First-principles data

[BLYP] rock-salt ScBi [Fm-3m], (001) surface, 5.9 Å film: specific surface energy = 0.31 J/m^2
[DFT-PBE] Sn3Si15Ge17Sb [R3m]: lattice parameter a = 12.14 Å, lattice parameter c = 19.79 Å
[DFT-PBEsol] HfZrTaN3 [I4mm]: calculated VBM–CBM gap = 0.00 eV
[DFT (LDA)] erlichmanite (OsS2), (001) surface plane, 11.3 Å film (remark: doubtful: it includes the strain energy of another functional's geometry): specific surface energy = 1.84 J/m^2